{"formula": "CaYAgTe3", "sg": "Cmcm", "xc": "r2SCAN", "remark": "doubtful", "average ε_∞": 8.448, "static refractive index n(0) averaged over directions": 2.907}
{"formula": "Ga7P2As2Sb3", "sg": "R3m", "xc": "SevenNet-l3i5 (machine-learned potential)", "formation energy per atom [eV/atom]": -0.24}